DFT results

According to r²SCAN+rVV10, Cd3ZnTe4 (P-43m) has a conduction-band effective mass of 0.11 m_0.
According to DFT (r2SCAN), LaCo₂Al (P6₃/mmc) has a dNN(Co–Al) of 2.44 Å and a dNN(La–Co) of 2.75 Å.
According to r²SCAN+U+rVV10, UTiBr₆ (C2/m) has a mdh* of 4.0 m_0, a NV (300 K) of 2e+20 cm^-3 and a spacing between the uppermost valence band and the next one of like spin of 0.16 eV.
According to r²SCAN shifted to the HSE06 gap, Rb2Hg(SeO3)2 (R-3m) has an E_onset (direct absorption, α = 1/μm) of 4.21 eV, a computed offset of the absorption onset above the band gap of 0.52 eV, an E_onset (direct absorption, α = 10/μm) of 4.96 eV, a direct-transition absorption coefficient α(589 nm) of 0.00 per μm and an ideal solar cell efficiency for a 0.5 μm thick absorber with direct absorption only of 0.0 %.
At the DFT (r2SCAN) level, K2LiAgF6 (Fm-3m) shows a dNN(Li–F) of 2.01 Å, a dNN(Ag–F) of 2.07 Å and a dNN(K–F) of 2.89 Å.
At the DFT (r2SCAN) level, Y7Ir2Se2 (Imm2) shows a plasma frequency ωp of 1.44 eV, a Fermi-surface rms average of vF of 1.92 ×10⁵ m/s, an electrical resistivity times electron MFP of 49.6 ×10⁻¹⁶ Ω m², a smallest intraband plasma frequency of 0.90 eV, a maximum Drude plasma frequency of 2.06 eV and a resistivity–mean free path product along the best axis of 27.4 ×10⁻¹⁶ Ω m².
According to DFT (r2SCAN), Pb2(CO3)F2 (Pbcn) has a density-of-states mass of conduction electrons of 1.6 m_0, a conduction band effective density of states Nc at 300 K of 5.1e+19 cm^-3, a gap to the next-higher conduction band of 0.06 eV, a hole effective mass of 2.2 m_0, a mdh* of 2.1 m_0 and a NV (300 K) of 7.8e+19 cm^-3.
At the DFT (r2SCAN) level, Mg₄AuZn (I422) shows an Au 5d partial density of states at the Fermi level per eV per Au atom of 0.042 and a Zn 3d partial density of states at the Fermi level per eV per Zn atom of 0.006.